We ran DFT (r2SCAN) on the (110) face of Al₈Fe₄Zr in No. 139 (top layer a half layer of Fe, then 2 Al) and found that its surface energy σ is 2.10 J/m2.
When the (71-1) face of Ga₄O₈Sn in No. 12 (top layer Ga4O8Sn, then Ga4O8Sn) is calculated with DFT (r2SCAN), the surface energy σ is 1.54 J/m2.
When the (101) surface of Sr3BCNCl2 in Pnma (ending in half a plane of Sr over C, half a plane of Sr and Cl) is calculated with DFT (r2SCAN), the surface energy σ is 0.57 J/m2.
We ran DFT (r2SCAN) on the (20-1) face of B₂Ba₂CdO₆ in No. 12 (top layer O, then B) and found that its surface energy σ is 0.90 J/m2.
We ran DFT (r2SCAN) on the (100) face of Ag₂BaO₂ in No. 141 (top layer a half layer of Ag, then BaAgO₂) and found that its surface energy σ is 0.58 J/m2.
When the (010) surface of MgAu2F8 in P21/c (ending in F over AuF2 (out of AuF3), F (out of AuF3) and Mg) is calculated with DFT (r2SCAN), the surface energy σ is 0.28 J/m2.
We ran DFT (r2SCAN) on the (001) face of Ga₂O₇Si₂ in No. 14 (top layer a half layer of O, then GaO) and found that its surface energy σ is 0.98 J/m2.
We ran DFT (r2SCAN) on the (010) face of Ba₂Ca₃Mg₂ in No. 65 (top layer Ba, then Mg) and found that its surface energy σ is 0.24 J/m2.
We ran DFT (r2SCAN) on the (001) face of Cs₃HO₈Se₂ in No. 11 (top layer O, then Cs) and found that its surface energy σ is 0.18 J/m2.
When the (0001) face of α-BBO (B₂BaO₄) (top layer Ba, then B₃O₆) is calculated with DFT (r2SCAN), the surface energy σ is 0.47 J/m2.
When the (100) face of AsFSrZn in No. 129 (top layer AsFSrZn, then AsFSrZn) is calculated with DFT (r2SCAN), the surface energy σ is 0.76 J/m2.
We ran r2SCAN+U on the (100) face of orthorhombic FeGaO₃ (top layer O (out of 3 O), then 2 O (out of 3 O) and Fe₂Ga₂O₃) and found that its surface energy σ is 1.78 J/m2.